Computed values

thermal ALD of TiSi2 on Si-terminated C49-TiSi2(021) (axes a < c < b) from TiF4, then SiH3Cl (doses: 10 Pa for 2 s then 100 Pa for 10 s, with 5 s purges) was studied in a mean-field microkinetic model on r2SCAN+rVV10//rev-vdW-DF2 (worse than guessing on published processes) (remark: this model missed its lab check; some by-products' volatility is assumed; saturation is unsure, as dense layers rebuild the surface; a dose's limit may be the assumed depth at some temperatures), where its minimum temperature of the ALD window, scanned from 50 to 400 °C equals 275 °C.

An O atom (neighbours Zn at 1.87 Å (which has 4 O), Ga at 1.88 Å (5 O), Zn at 1.95 Å (4 O)) in a-Ga-Zn-O (cation ratio Ga:Zn = 2:1) (defect-free, quenched sample 8, 1 eV broadening, energy scale calibrated to ZnO's measured peak) was studied in r2SCAN with half a core hole (remark: such values missed their lab check; a learned potential made the glass), where its O K-edge absorption onset at a cross section of 0.25 Mb equals 531.92 eV, its intensity-weighted mean energy of the O K-edge absorption (528–548 eV) equals 539.27 eV, its E$_{peak}$ (O K-edge XAS, peak 1 of 3) equals 535.1 eV, its photon energy of O K-edge absorption peak 2 of 3 equals 542.5 eV and its O K-edge absorption peak energy (3rd of 3 peaks) equals 546.7 eV.

the reaction Ru(Me-amd)2(CO)2* → Ru(CH3NC(CH3)NCH2)(Me-amd)(CO)2* + H* on Ru(0001) precovered with 5.7 NH per nm² (1.59 nm² cell, Me-amd: N,N'-dimethylacetamidinate) was studied in harmonic transition-state theory on RPBE//rev-vdW-DF2 (remark: may be too fast, as any rise to the separated fragments isn't counted; the reactant is unbound in this method, so this means little), where its log₁₀ of the forward rate constant k$_f$ (s⁻¹) at 200 °C equals 8.7, its log₁₀ of the forward rate constant k$_f$ (s⁻¹) at 300 °C equals 9.5 and its log₁₀ of the forward rate constant k$_f$ (s⁻¹) at 400 °C equals 10.1.

the reaction SiCl3OH* → SiCl3* + OH* on Si-terminated Mo3Si(110) precovered with 11.8 O per nm² (1.35 nm² cell) was studied in harmonic transition-state theory on r2SCAN+rVV10//rev-vdW-DF2 (remark: the same calculation in rev-vdW-DF2 missed its lab check on clean surfaces' barriers; the surface itself rearranges; it may split as it lands; the layer has a lower arrangement that the search missed; only an estimate, as no saddle converged), where its log₁₀ of the forward rate constant k$_f$ (s⁻¹) at 200 °C equals -7.1, its log₁₀ of the forward rate constant k$_f$ (s⁻¹) at 300 °C equals -3.5 and its log₁₀ of the forward rate constant k$_f$ (s⁻¹) at 400 °C equals -1.0.

Within r2SCAN-D4//ωB97X-D3(BJ), the gas-phase ion-pair formation e⁻ + YCl2(OSiMe3) → YCl2⁺ + OSiMe3⁻ + e⁻ (remark: not checked against measurements) is found to have a thermochemical onset at 0 K of 9.39 eV.

Within r2SCAN meta-GGA, Nb in No. 229 (in shear on (112) along [11-1], other stresses relaxed) (remark: the structure may change to another form before the highest stress; past the first instability in r2SCAN) is found to have a normal strain ε$_n$ across the shear plane at γ = 31.5% of 6.7 %, a normal strain ε$_n$ across the shear plane at γ = 35% of 7.2 %, a normal strain ε$_n$ across the shear plane at γ = 38.5% of 7.6 %, a normal strain ε$_n$ across the shear plane at γ = 42% of 7.9 %, a normal strain ε$_n$ across the shear plane at γ = 43.8% of 8.0 % and a normal strain ε$_n$ across the shear plane at γ = 45.5% of 2.5 %.

Within PBEsol ΔSCF on r2SCAN+rVV10 geometries, an F atom (bonded to C; F-C 1.35 Å) of intact adsorbed hexafluorobutadiene on fluorinated monoclinic HfO2(-111), with 18.3 F per nm² (coverage 0.76 per nm²) (remark: its lab check passed, but had no case like this; the surface is metastable, as it has a lower form) is found to have a F 1s BE (vs. E$_{vac}$ of the adsorbate-free surface, one-point calibration to experiment) of 693.02 eV.

The C$_{Ge}$–V$_{Ge}$ center in diamond-cubic Ge (at the measured lattice, charge -3, C3v symmetry, atom: the defect's C, with 3 Ge as neighbours) was studied in r2SCAN meta-GGA (remark: a nearby empty level may soften the modes too much), where its Einstein frequency along the stiffest axis (all other atoms fixed) equals 613 cm-1, its second-highest vibrational wavenumber from the single-atom partial Hessian (all other atoms frozen) equals 612 cm-1 and its ν̃_E (softest axis, all other atoms fixed) equals 270 cm-1.

Within ωB97M-V/SMD//B3LYP-D4, H$_2$O$_2$ + Ti(OH)(OSiH$_3$)$_3$ → Ti(OH)(OOH)(OSiH$_3$)$_2$ + SiH$_3$(OH) (in water) (undissociated molecules at 1 mol/L in pure water, no explicit solvent) (remark: checked against only a few measurements) is found to have a Gibbs free energy change for the reaction at 25 °C of 14.5 kJ/mol and a ΔE$_{elec}$ of reaction of 9.3 kJ/mol.

Within r2SCAN molecular dynamics, one impact of a neutral 25 eV Ar atom on low-quartz SiO$_2$(0001) with 9.7 geminal silanols per square nanometre, in which 6.3 OH per square nanometre have been exchanged for F (incident along the normal, on a line that passes 0.42 Å from F at the top and 1.70 Å from H 0.1 Å below the top, slab at 0 K, depths below the host's highest atom, negative above it) (remark: the total energy wasn't well conserved; one trajectory, not a mean) is found to have a kinetic energy carried by the projectile 1.2 fs into the trajectory of 25.01 eV, a kinetic energy carried by the projectile 7.1 fs into the trajectory of 24.85 eV, a kinetic energy carried by the projectile 13 fs into the trajectory of 23.06 eV, a kinetic energy carried by the projectile 20.4 fs into the trajectory of 11.17 eV, a kinetic energy carried by the projectile 34 fs into the trajectory of 3.17 eV and a kinetic energy carried by the projectile 50.2 fs into the trajectory of 2.68 eV.

Within harmonic transition-state theory on RPBE//rev-vdW-DF2, the reaction Ni(CH2CHCH2)(Cp)* → Ni(cyclo[CCHCHCHCH])(CH2CHCH2)* + H* on Ni-terminated δ-Ni2Si(100) (axes b < a < c) precovered with 22.9 Ni per nm² (1.05 nm² cell) (remark: an adsorbate's ring lies on the surface, and has nearly left its metal; an adsorbed state may be short-lived; the program warned about an electronic state; may be too fast, as any rise to the separated fragments isn't counted) is found to have a log₁₀ of the forward rate constant k$_f$ (s⁻¹) at 200 °C of 5.8, a log₁₀ of the forward rate constant k$_f$ (s⁻¹) at 300 °C of 7.0 and a log₁₀ of the forward rate constant k$_f$ (s⁻¹) at 400 °C of 7.9.

The Mn$_{Ga}$–Sn$_{Ga}$ center in α-GaN (charge 0, spin 5/2, about C1 symmetry, nucleus: Ga with 4 N at 1.90 to 1.98 Å, 3.23 Å from the atom with the most spin, the higher in isotropic coupling's size of 2 such) was studied in PBEsol on HSE06 geometries, where its ⁶⁹Ga quadrupole coupling constant equals 15.7 MHz and its atomic spin population (Voronoi partitioning) equals 0.015 electrons.

RhSi in No. 198 (B20 structure, in tension along [100], other stresses relaxed) was studied in r2SCAN meta-GGA, where its σ$_{true}$ at 6.2% tensile strain equals 7.42 GPa and its σ$_{true}$ at 7.5% tensile strain equals 6.65 GPa.

[Zr(C$_6$H$_{10}$NO$_4$)(OH)(H$_2$O)$_2$](aq) (capped octahedral, singlet, ligand bound by 2 alcohol O, 1 amine N and 1 carboxyl O; ligand, in any protonation state: bicinate) was studied in B3LYP-D4/C-PCM with 12 explicit outer waters, where its average Zr–O_alc distance equals 2.107 Å, its average bond distance between Zr and the carboxyl O of the ligand equals 2.189 Å, its mean coordination bond length ⟨Zr–N(amine)⟩ equals 2.464 Å, its Zr–O(H) bond length (avg.) equals 2.038 Å, its mean Zr–O(aqua) distance equals 2.282 Å and its number of hydrogen bonds accepted from the solute by outer-shell water molecules equals 5.

the gas-phase reaction of IrH(PF$_3$)$_3$ with NH$_3$ giving the oxidative-addition product IrH$_2$(NH$_2$)(PF$_3$)$_3$ was studied in PBE0-D3(BJ)//ωB97X-D3(BJ) (remark: the same calculation in ωB97M-V missed its lab check on activation energies; a lower saddle may exist; strong spin-orbit coupling is left out), where its H(TS) − H(separated reactants) at 298 K on the triplet (S = 1) surface equals 287.6 kJ/mol.

Ce$_{Mo}$ in 3R-MoS$_2$ in No. 160 was studied in r2SCAN+rVV10 with HSE06 band edges (remark: a lower state may be missing; not checked against measurements), where its highest stable defect charge state equals 0.00 e.